Calculated properties

[DFT-HSE06] Zn4SeS3 (P-43m), Te on S's site, an ordered alloy: distance between Te and its nearest neighbor Zn in the +1 charge state = 2.60 angstrom, off-center distance of the Te dopant, charge state +1 = 0.04 angstrom